compound & symmetry & method & remark & ΔH_mix relative to Cs3H2F (I4/mmm) and Na3H2F (I4/mmm) [meV atom⁻¹] \\
\hline
ordered Cs2.5Na0.5H2F & Cmmm, No. 65 & DFT (r2SCAN) & doubtful: the cell and its end members may not have kept one structure & 57.33 \\